Computed values

Q: What does r²SCAN give for MgAs2 [I4_122] (temperature: 300)?
A: The κ_L along the highest-κ direction at 300 K (r2SCAN, BTE) is 9.39 W/m·K, the isotope-pure κ_ph at T = 300 K, averaged over directions (BTE, r2SCAN) is 7.41 W/m·K, the four-phonon scattering fraction for heat-carrying modes at 300 K from the Boltzmann transport equation with r2SCAN is 8.0 %, the phonon mean-free-path at a normalised accumulated thermal conductivity of 0.5 at 300 K (Peierls–Boltzmann equation, r²SCAN) is 70.6 nm, the r2SCAN phonon thermal conductivity in the a direction at 300 K from Boltzmann transport theory is 6.31 W/m·K and the phonon thermal conductivity along b at 300 K from r²SCAN Boltzmann transport calculations is 6.31 W/m·K.